Formula; Case; Functional; Remark; Mean bond length of O bound to 4 cations (at the polarization's positive face) [Å]; Mean Bader charge of O bound to 4 cations (at the polarization's positive face) [e]; Mean bond length of OH bound to 2 cations (at the polarization's positive face) [Å]; Mean Bader charge of OH bound to 2 cations (at the polarization's positive face) [e]
isolated slab with 5 metal-atom layers built from bulk ferroelectric Pca21 Hf₀.₅Zr₀.₅O₂ in the (111) orientation; polar axis c, Hf and Zr in alternate planes, with 1 HCl taken up on each face per 45 Å² cell; r2SCAN+rVV10; not checked against measurements; 2.17; -1.34; 2.18; -0.72